Calculated properties

orthorhombic Hf0.5Zr0.5O2(100) on amorphous SiO2, O atom (bonded to 1 Si at 1.62 Å, 1 Hf at 2.07 Å and 1 Zr at 2.45 Å; 3.1 Å from the defect's centre; 0.1 Å into the orthorhombic Hf0.5Zr0.5O2 from the interface) at an O vacancy with added F (charge -1; 0.7 Å into the orthorhombic Hf0.5Zr0.5O2 from the interface) in a stack by HSE06 ΔSCF (remark: atoms' shifts narrowly missed their lab check; one small model of the interface; the alloy is an ordered stand-in) → O 1s core-level binding-energy shift relative to the mean line inside the defect-free orthorhombic Hf0.5Zr0.5O2 -0.05 eV
entrance-channel complex of the gas-phase RhCl(PF3) + PH3 → RhH(PH2)Cl(PF3) oxidative addition, total spin 1 by ωB97M-V//ωB97X-D3(BJ) (remark: not checked against measurements) → ΔH(298 K) relative to separated reactants -91.9 kJ mol⁻¹
reaction Ru(EtCp)2* → Ru(EtCp)* + (EtCp)* on Al-terminated RuAl(100) precovered with 1.9 CH3CH(CH2)CH3 per nm², simulation cell of 1.61 nm² in the surface plane by r2SCAN+rVV10//rev-vdW-DF2 (remark: the same calculation in rev-vdW-DF2 missed its lab check on clean surfaces' barriers; the path may rise further; only an estimate, as no saddle converged) → Ea from the adsorbed reactant 2.84 eV, ETS − E(gas-phase reactant) 1.67 eV
amorphous In-Ga-Zn oxide (In:Ga:Zn = 1:3:6), O atom (neighbours Ga at 1.83 Å (which has 4 O), Zn at 2.03 Å (4 O), In at 2.10 Å (6 O)), defect-free, quenched sample 7, 1 eV broadening, energy scale calibrated to ZnO's measured peak by LAK with a full core hole on r2SCAN geometries (remark: such values missed their lab check; a learned potential made the glass) → onset energy of the oxygen K-edge NEXAFS spectrum at the 0.25 Mb level 532.13 eV, E_centroid (O K-edge XAS, 528–548 eV) 538.30 eV, E_peak (O K-edge XAS, peak 1 of 3) 534.5 eV, E_peak (O K-edge XAS, 2nd of 3 peaks) 537.7 eV, O K-edge photoabsorption peak location (no. 3 of 3) 545.5 eV
Sc-N cleavage TS with OH⁻ in water, ScCl2(H2O)-NHSc(OH)2(H2O) cluster model of ScN, 3 further explicit waters, etchant at 1 mol/L, hydrolysis; at this point: Sc-N breaks and H transfer by ωB97M-V/SMD//B3LYP-D4 → WBI of the Sc–N bond to the leaving group 0.17, intrinsic atomic orbital partial charge on the central scandium atom 1.14 e, IAO atomic charge on the departing N atom -0.94 e
a-HfO2 on a-In3GaZn2O8, O atom (bonded to 4 Hf at 2.07 to 2.78 Å; 4.7 Å from the defect's centre; 4.0 Å into the amorphous HfO2 from the interface) at an O vacancy (charge +2; 0.4 Å into the amorphous HfO2 from the interface) in a stack by PBEsol ΔSCF on HSE06 geometries (remark: atoms' shifts narrowly missed their lab check; one small model of the interface; includes a wider rearrangement of the stack; atoms move off their sites) → O 1s CLS vs. the same atom with the defect absent 0.61 eV, O 1s binding-energy shift excluding final-state screening, vs. the same atom with no defect 0.67 eV, ΔEB^final(O 1s), screening term only, vs. the same atom without the defect -0.06 eV
amorphous phase of Al2SiO5, reaction Si-O + H2 → Si-H + H-O of one molecule with one Si-O bond, one bond chosen as representative, 1.61 Å long, coordination 4 O at the attacked Si and 2 Si at the leaving O, angle at that O 144° by r2SCAN on r2SCAN+rVV10 geometries (remark: not checked against measurements; a learned potential made the glass; the search is unsure in glasses with a metal) → energy of the pre-reaction complex relative to the gas-phase molecule and the bare glass -0.03 eV
the reaction Al(CH3CH(CH2)CH3)3Cl* + NiCl* → Al(CH3CH(CH2)CH3)2Cl* + Ni(CH3CH(CH2)CH3)Cl* on Al-terminated NiAl(100) by r2SCAN+rVV10//rev-vdW-DF2 (remark: the same calculation in rev-vdW-DF2 missed its lab check) → Ea relative to separately adsorbed reactants 0.66 eV